Simulation summary

Crystal  Symmetry  Theory  Result
SrRhCu  Imma  r2SCAN meta-GGA  elastic tensor component C44 37.3 GPa; elastic tensor component C55 46.2 GPa; elastic tensor component C66 27.7 GPa
Ba2CuAu3Sb4  P-4m2  r2SCAN+rVV10  calculated band-gap energy (incl. SOC) 0.00 eV
α-TiNBr  Pmmn  r2SCAN+rVV10  effective hole mass for density of states calculations 1.2 m₀; effective valence band density of states (300 K) 3.1e+19 per cm³; energy separation between the two highest valence bands 0.17 eV
Hf5CuPb3  P6_3/mcm  r2SCAN meta-GGA  avg. Im ε_inter for λ from 800 to 2500 nm 29
calcium dodecaboride  Fm-3m  r2SCAN meta-GGA  calcium electric field gradient (Vzz) 0.00 ×10²¹ V/m²; boron electric field gradient (Vzz) 1.34 ×10²¹ V/m²; η of the EFG at B 0.83; B quadrupolar coupling constant CQ (absolute value) 1.31 MHz; maximum boron nuclear quadrupole resonance (NQR) frequency 0.727 MHz
Cs2CeCo2O6  R-3m  r2SCAN+U  distance to the convex hull 94 meV/atom; density ρ 4.89 g/cm3
KSr2NpO5  Immm  r2SCAN shifted to the HSE06 gap  n(0) 1.82; high-frequency dielectric constant 3.32; optical constant n at 589 nm 1.85; Δn(λ → ∞) 0.076; birefringence value (Δn) at λ = 589 nm 0.080; Abbe's number 37
SrNiRhAs2  P4/nmm  r2SCAN meta-GGA  ε2^inter(0.5 eV) 37; ε2^inter(0.75 eV) 32; ε2^inter(1 eV) 31; ε2^inter(1.25 eV) 28; ε2^inter(1.5 eV) 19; ε2^inter(2 eV) 15
Y2Zn6Sn3  P-62m  r2SCAN meta-GGA  optical absorption per unit volume of a small spherical particle in water between 400 and 700 nm 8.7 μm²/μm³; optical absorption per unit volume of a small spherical particle in water between 700 and 1350 nm 2.1 μm²/μm³
Tl3CePm2S6  C2/m  r2SCAN+rVV10  effective mass of electrons 6.00 m₀
Cs3Y2I9  P6_3/mmc  r2SCAN+rVV10  5p-projected electron count per Cs site in the occupied bands 6.0; occupied Cs 5p band centre relative to the VBM -7.58 eV; 4d-projected electron count per Y site in the occupied bands 1.9; 5p-projected electron count per I site in the occupied bands 5.4; occupied I 5p band centre relative to the VBM -1.36 eV
MgAg4Ga  P4/mmm  r2SCAN meta-GGA  reflectivity (450 nm) 76 %; reflectivity (550 nm) 73 %; reflectivity (633 nm) 71 %; reflectivity (650 nm) 72 %
BaLaFeTiO6  F-43m  r2SCAN+U  n-type DOS effective mass 7.6 m₀; 300 K effective density of conduction-band states NC 5.2e+20 per cm³; energy offset of the next same-spin conduction band 0.00 eV; hole effective mass 1.1 m₀; effective hole mass for density of states calculations 2.4 m₀; effective valence band density of states (300 K) 9.5e+19 per cm³
Ho4IrIn  F-43m  r2SCAN meta-GGA  average Bader volume of Ho 21.6 Å3; average Bader volume of Ir 33.9 Å3; average Bader volume of In 34.3 Å3
ordered SrTe0.75Se0.25  P2/c  r2SCAN+rVV10  5s-projected electron count per Te site in the occupied bands 1.8; occupied Te 5s band centre relative to the VBM -9.71 eV; 5p-projected electron count per Te site in the occupied bands 5.4; occupied Te 5p band centre relative to the VBM -1.27 eV; 4p-projected electron count per Se site in the occupied bands 5.4; occupied Se 4p band centre relative to the VBM -1.61 eV
C8H12N2O4S2Zn  P2_1  r2SCAN+rVV10  average N Bader charge -1.12 e; average H Bader charge 0.14 e; average Zn Bader charge 1.32 e; average C Bader charge 0.54 e; average O Bader charge -1.27 e; average S Bader charge -0.01 e